Calculated properties

At the DFT (r2SCAN) level, tetragonal Ca2Au7In [P-4m2, no. 115] shows a ΔH_f of -0.51 eV atom⁻¹.
According to DFT (r2SCAN), monoclinic NaCaAlSi2O7 [P2_1, no. 4] has a ΔH_f of -3.10 eV atom⁻¹.
At the DFT (r2SCAN) level, tetragonal Ca2Ni6P5 [I4/mmm, no. 139] shows a ΔH_f of -0.82 eV atom⁻¹.
According to DFT (r2SCAN), tetragonal RhPt9Zn2 [P4/mmm, no. 123] has a ΔH_f of -0.26 eV atom⁻¹.
According to DFT (r2SCAN), NbPd5Al4 [P4/mmm] has a ΔH_f of -0.77 eV atom⁻¹.
At the DFT (r2SCAN) level, monoclinic Y4Mg3Ir2 [P2/m, no. 10] shows a ΔH_f of -0.49 eV atom⁻¹.
At the r2SCAN+U level, triclinic CuFeCr2O7 [P1, no. 1] shows a ΔH_f of -1.59 eV atom⁻¹.
At the DFT (r2SCAN) level, hexagonal MgRhAs [P-62m, no. 189] shows a ΔH_f of -0.65 eV atom⁻¹.
At the DFT (r2SCAN) level, tetragonal PuBrF [P4/nmm, no. 129] shows a ΔH_f of -2.81 eV atom⁻¹.
At the DFT (r2SCAN) level, orthorhombic YGa5 [Cmmm, no. 65] shows a ΔH_f of -0.27 eV atom⁻¹.
According to DFT (r2SCAN), tetragonal CrMn3 [P4/mmm, no. 123] has a ΔH_f of 0.02 eV atom⁻¹.
At the r2SCAN+rVV10 level, monoclinic Y6BiP2Te3 [C2/m, no. 12] shows a ΔH_f of -1.66 eV atom⁻¹.
At the DFT (r2SCAN) level, tetragonal LiNpRh2 [P4/mmm, no. 123] shows a ΔH_f of -0.53 eV atom⁻¹.
At the DFT (r2SCAN) level, orthorhombic Ba4Pt3Cu [Pmm2, no. 25] shows a ΔH_f of -0.67 eV atom⁻¹.
According to r2SCAN+rVV10, orthorhombic YAuSnSe3 [Pnma, no. 62] has a ΔH_f of -1.06 eV atom⁻¹.
At the DFT (r2SCAN) level, Li2BaV2O7 [R32] shows a ΔH_f of -2.72 eV atom⁻¹.